At the r2SCAN meta-GGA level, La<sub>3</sub>AgSi<sub>2</sub> (#62) shows a mean Bader basin volume V<sub>Bader</sub> of La of 26.2 Å^3, a mean Bader basin volume V<sub>Bader</sub> of Ag of 23.6 Å^3 and a mean Bader basin volume V<sub>Bader</sub> of Si of 31.8 Å^3.
At the r2SCAN meta-GGA level, SrAg<sub>4</sub>In<sub>4</sub> (#87) shows a mean Bader basin volume V<sub>Bader</sub> of Sr of 19.7 Å^3, a mean Bader basin volume V<sub>Bader</sub> of Ag of 24.2 Å^3 and a mean Bader basin volume V<sub>Bader</sub> of In of 24.8 Å^3.
At the r2SCAN+U level, LiCaPuO<sub>5</sub> (#15) shows a mean Bader basin volume V<sub>Bader</sub> of Li of 3.0 Å^3, a mean Bader basin volume V<sub>Bader</sub> of Ca of 13.3 Å^3, a mean Bader basin volume V<sub>Bader</sub> of Pu of 13.0 Å^3 and a mean Bader basin volume V<sub>Bader</sub> of O of 16.2 Å^3.
According to r2SCAN+U, NiVO<sub>3</sub> (#2) has a mean Bader basin volume V<sub>Bader</sub> of Ni of 8.6 Å^3, a mean Bader basin volume V<sub>Bader</sub> of V of 6.9 Å^3 and a mean Bader basin volume V<sub>Bader</sub> of O of 11.2 Å^3.
At the r2SCAN meta-GGA level, CoRh<sub>4</sub>Pt (#123) shows a mean Bader basin volume V<sub>Bader</sub> of Co of 10.4 Å^3, a mean Bader basin volume V<sub>Bader</sub> of Rh of 14.0 Å^3 and a mean Bader basin volume V<sub>Bader</sub> of Pt of 15.4 Å^3.
At the r2SCAN meta-GGA level, Au<sub>4</sub>Ga<sub>2</sub>Sn (#65) shows a mean Bader basin volume V<sub>Bader</sub> of Au of 22.2 Å^3, a mean Bader basin volume V<sub>Bader</sub> of Ga of 13.4 Å^3 and a mean Bader basin volume V<sub>Bader</sub> of Sn of 21.2 Å^3.
According to r2SCAN meta-GGA, Ag14InSb (Amm2) has a mean Bader basin volume V<sub>Bader</sub> of Ag of 17.9 Å^3, a mean Bader basin volume V<sub>Bader</sub> of In of 18.4 Å^3 and a mean Bader basin volume V<sub>Bader</sub> of Sb of 22.4 Å^3.
According to r2SCAN meta-GGA, Sc<sub>2</sub>Fe<sub>2</sub>C<sub>3</sub> (#12) has a mean Bader basin volume V<sub>Bader</sub> of Sc of 10.2 Å^3, a mean Bader basin volume V<sub>Bader</sub> of Fe of 10.9 Å^3 and a mean Bader basin volume V<sub>Bader</sub> of C of 12.9 Å^3.
According to r2SCAN meta-GGA, HgCdF<sub>5</sub> (#15) has a mean Bader basin volume V<sub>Bader</sub> of Hg of 16.5 Å^3, a mean Bader basin volume V<sub>Bader</sub> of Cd of 14.5 Å^3 and a mean Bader basin volume V<sub>Bader</sub> of F of 16.2 Å^3.
At the r2SCAN meta-GGA level, LaMoN3 (Pm) shows a mean Bader basin volume V<sub>Bader</sub> of La of 18.4 Å^3, a mean Bader basin volume V<sub>Bader</sub> of Mo of 10.0 Å^3 and a mean Bader basin volume V<sub>Bader</sub> of N of 13.0 Å^3.
At the r2SCAN+rVV10 level, C2H4N2O2 (P21/c) shows a mean Bader basin volume V<sub>Bader</sub> of C of 9.4 Å^3, a mean Bader basin volume V<sub>Bader</sub> of H of 4.0 Å^3, a mean Bader basin volume V<sub>Bader</sub> of O of 15.2 Å^3 and a mean Bader basin volume V<sub>Bader</sub> of N of 11.1 Å^3.
According to r2SCAN meta-GGA, BaRuAuP (#129) has a mean Bader basin volume V<sub>Bader</sub> of Ba of 26.4 Å^3, a mean Bader basin volume V<sub>Bader</sub> of Ru of 16.8 Å^3, a mean Bader basin volume V<sub>Bader</sub> of Au of 27.5 Å^3 and a mean Bader basin volume V<sub>Bader</sub> of P of 21.0 Å^3.
At the r2SCAN meta-GGA level, LuUCu<sub>4</sub>Si<sub>4</sub> (#123) shows a mean Bader basin volume V<sub>Bader</sub> of Lu of 14.4 Å^3, a mean Bader basin volume V<sub>Bader</sub> of U of 20.2 Å^3, a mean Bader basin volume V<sub>Bader</sub> of Cu of 13.5 Å^3 and a mean Bader basin volume V<sub>Bader</sub> of Si of 16.4 Å^3.
At the r2SCAN meta-GGA level, K4Mg2SnGe (Amm2) shows a mean Bader basin volume V<sub>Bader</sub> of K of 26.6 Å^3, a mean Bader basin volume V<sub>Bader</sub> of Mg of 19.1 Å^3, a mean Bader basin volume V<sub>Bader</sub> of Sn of 80.3 Å^3 and a mean Bader basin volume V<sub>Bader</sub> of Ge of 71.7 Å^3.
At the r2SCAN meta-GGA level, Ca<sub>2</sub>IrZn (#38) shows a mean Bader basin volume V<sub>Bader</sub> of Ca of 15.3 Å^3, a mean Bader basin volume V<sub>Bader</sub> of Ir of 38.1 Å^3 and a mean Bader basin volume V<sub>Bader</sub> of Zn of 26.6 Å^3.
At the r2SCAN meta-GGA level, Lu5Ir2 (C2/c) shows a mean Bader basin volume V<sub>Bader</sub> of Lu of 19.2 Å^3 and a mean Bader basin volume V<sub>Bader</sub> of Ir of 36.5 Å^3.
At the r2SCAN meta-GGA level, MgIr2Si (P4/mmm) shows a mean Bader basin volume V<sub>Bader</sub> of Mg of 5.2 Å^3, a mean Bader basin volume V<sub>Bader</sub> of Ir of 21.7 Å^3 and a mean Bader basin volume V<sub>Bader</sub> of Si of 7.3 Å^3.
According to r2SCAN+rVV10, Fr<sub>2</sub>CaCl<sub>4</sub> (#139) has a mean Bader basin volume V<sub>Bader</sub> of Fr of 43.8 Å^3, a mean Bader basin volume V<sub>Bader</sub> of Ca of 12.6 Å^3 and a mean Bader basin volume V<sub>Bader</sub> of Cl of 35.1 Å^3.
According to r2SCAN meta-GGA, SrIn3 (Pmmn) has a mean Bader basin volume V<sub>Bader</sub> of Sr of 21.8 Å^3 and a mean Bader basin volume V<sub>Bader</sub> of In of 31.8 Å^3.
At the r2SCAN meta-GGA level, Y5Ge6 (Cmmm) shows a mean Bader basin volume V<sub>Bader</sub> of Y of 16.9 Å^3 and a mean Bader basin volume V<sub>Bader</sub> of Ge of 26.9 Å^3.
According to r2SCAN meta-GGA, LiBa<sub>3</sub>Os<sub>2</sub>O<sub>9</sub> (#194) has a mean Bader basin volume V<sub>Bader</sub> of Li of 3.2 Å^3, a mean Bader basin volume V<sub>Bader</sub> of Ba of 22.0 Å^3, a mean Bader basin volume V<sub>Bader</sub> of Os of 10.0 Å^3 and a mean Bader basin volume V<sub>Bader</sub> of O of 13.0 Å^3.
At the r2SCAN meta-GGA level, NaAg<sub>2</sub>AsO<sub>4</sub> (#121) shows a mean Bader basin volume V<sub>Bader</sub> of Na of 8.8 Å^3, a mean Bader basin volume V<sub>Bader</sub> of Ag of 21.8 Å^3, a mean Bader basin volume V<sub>Bader</sub> of As of 7.9 Å^3 and a mean Bader basin volume V<sub>Bader</sub> of O of 15.0 Å^3.
According to r2SCAN meta-GGA, Ag<sub>4</sub>Zn<sub>3</sub>Ga<sub>4</sub> (#47) has a mean Bader basin volume V<sub>Bader</sub> of Ag of 18.0 Å^3, a mean Bader basin volume V<sub>Bader</sub> of Zn of 14.0 Å^3 and a mean Bader basin volume V<sub>Bader</sub> of Ga of 17.4 Å^3.
According to r2SCAN meta-GGA, Y<sub>5</sub>SiS<sub>5</sub> (#12) has a mean Bader basin volume V<sub>Bader</sub> of Y of 15.1 Å^3, a mean Bader basin volume V<sub>Bader</sub> of Si of 32.6 Å^3 and a mean Bader basin volume V<sub>Bader</sub> of S of 30.9 Å^3.
According to r2SCAN meta-GGA, Rb<sub>4</sub>Mg<sub>3</sub>H<sub>10</sub> (#64) has a mean Bader basin volume V<sub>Bader</sub> of Rb of 28.4 Å^3, a mean Bader basin volume V<sub>Bader</sub> of Mg of 5.9 Å^3 and a mean Bader basin volume V<sub>Bader</sub> of H of 15.1 Å^3.
At the r2SCAN meta-GGA level, Ba<sub>3</sub>Ir<sub>4</sub>Si<sub>16</sub> (#139) shows a mean Bader basin volume V<sub>Bader</sub> of Ba of 23.3 Å^3, a mean Bader basin volume V<sub>Bader</sub> of Ir of 24.7 Å^3 and a mean Bader basin volume V<sub>Bader</sub> of Si of 16.4 Å^3.
At the r2SCAN meta-GGA level, Ba3Pd7Al2 (R-3m) shows a mean Bader basin volume V<sub>Bader</sub> of Ba of 24.2 Å^3, a mean Bader basin volume V<sub>Bader</sub> of Pd of 22.9 Å^3 and a mean Bader basin volume V<sub>Bader</sub> of Al of 7.6 Å^3.
According to r2SCAN meta-GGA, CaV2B6 (Immm) has a mean Bader basin volume V<sub>Bader</sub> of Ca of 12.2 Å^3, a mean Bader basin volume V<sub>Bader</sub> of V of 8.6 Å^3 and a mean Bader basin volume V<sub>Bader</sub> of B of 9.6 Å^3.
According to r2SCAN+U, Ba3Mn2NbO9 (C2/m) has a mean Bader basin volume V<sub>Bader</sub> of Ba of 20.3 Å^3, a mean Bader basin volume V<sub>Bader</sub> of Mn of 7.5 Å^3, a mean Bader basin volume V<sub>Bader</sub> of Nb of 8.8 Å^3 and a mean Bader basin volume V<sub>Bader</sub> of O of 12.1 Å^3.
According to r2SCAN meta-GGA, KCmS<sub>4</sub> (#125) has a mean Bader basin volume V<sub>Bader</sub> of K of 21.5 Å^3, a mean Bader volume per curium atom of 18.9 Å^3 and a mean Bader basin volume V<sub>Bader</sub> of S of 25.9 Å^3.
At the r2SCAN meta-GGA level, Y6PN2S2 (C2/m) shows a mean Bader basin volume V<sub>Bader</sub> of Y of 17.5 Å^3, a mean Bader basin volume V<sub>Bader</sub> of P of 29.0 Å^3, a mean Bader basin volume V<sub>Bader</sub> of N of 17.9 Å^3 and a mean Bader basin volume V<sub>Bader</sub> of S of 25.9 Å^3.
At the r2SCAN+rVV10 level, Na<sub>3</sub>LiU<sub>2</sub>Te<sub>6</sub> (#12) shows a mean Bader basin volume V<sub>Bader</sub> of Na of 10.1 Å^3, a mean Bader basin volume V<sub>Bader</sub> of Li of 4.5 Å^3, a mean Bader basin volume V<sub>Bader</sub> of U of 22.7 Å^3 and a mean Bader basin volume V<sub>Bader</sub> of Te of 48.7 Å^3.